First-principles data

## CsNaK2Cl4 [Amm2]
PET-MAD-S 1.6 (machine-learned potential) results
remark: doubtful: the cell and its end members may not have kept one structure
energy of mixing from CsKCl2 and NaKCl2 in the Cmcm structure: 47.40 meV/atom